First-principles data

With r2SCAN+rVV10, we obtain for neutral V_{Al} (10-fold site) in triclinic Ca3Ag4Al7 in P-1, #2 (28-atom simulation cell) a density of states within about 0.4 eV of the Fermi level of 0.386 states/eV per atom. With mBEEF, we obtain for monoclinic Y2Ge2O7 in C2/m, #12 a formation energy of -2.94 eV per atom. Calculations on a neutral Sb vacancy (8-fold site) in YbMnSb2 in P4/nmm (32-atom cell) with DFT-PBEsol (remark: doubtful: the moment doesn't fit the electron count, so bands are partly filled on this k-mesh) yield a net spin moment of the cell of 0.511 μB and a largest spin moment on one atom of 3.341 μB. Calculations on a neutral Ni vacancy in NiZnGa in Pmmm (36-atom cell, from the pure elements) with DFT-r2SCAN yield a formation energy of 1.46 eV. Calculations on Cl_{N} (site 5 of 8) in triclinic Cr2TiNbN4 in P1, #1 (sublattice concentration 1/16) with DFT-PBEsol (remark: doubtful) yield a density of states within about 0.4 eV of the Fermi level of 0.481 states/eV per atom and a net spin moment of the cell of 0.149 μB. Calculations on B_{C} (site 2 of 4) in trigonal ordered Si1.5Sn0.5C in P3m1, #156 (sublattice concentration 1/12) with optPBE-vdW yield a density of states within about 0.4 eV of the Fermi level of 0.060 states/eV per atom. Calculations on the (110) surface plane of tetragonal TiPd2Zn3 in P4mm, #99 (4.5-Å-thick slab) with DFT-r2SCAN (remark: doubtful) yield a spin polarisation near the Fermi level of 7.02 %. Calculations on orthorhombic La2Rh4GaSn3 in C222, #21 with DFT-r2SCAN yield a density of states within about 0.4 eV of the Fermi level of 0.669 states/eV per atom. Calculations on a sheet of Be2H3BO5 in P1 (1 layer) with GW (G₀W₀@r2SCAN) (remark: doubtful) yield a calculated band gap of 7.03 eV. Calculations on Ir substituting for Cd in Cu2CdSnTe4 in I-42m (1 in 4) with DFT-r2SCAN (remark: doubtful: the moment doesn't fit the electron count, so bands are partly filled on this k-mesh) yield a net spin moment of the cell of 0.753 μB and a largest spin moment on one atom of 0.272 μB. With DFT-HSE06, we obtain for Ge_{Al} (site 3 of 5) in tetragonal ZnGa3Al12 in P4/mmm, #123 (sublattice concentration 1/24) a density of states within about 0.4 eV of the Fermi level of 0.319 states/eV per atom. Calculations on neutral P_{i} in monoclinic MnCoP6 in C2/m, #12 (32-atom simulation cell) with DFT-r2SCAN yield a density of states within about 0.4 eV of the Fermi level of 0.214 states/eV per atom, a spin polarisation near the Fermi level of -67.60 %, a net spin moment of the cell of 4.847 μB and a largest spin moment on one atom of 2.498 μB.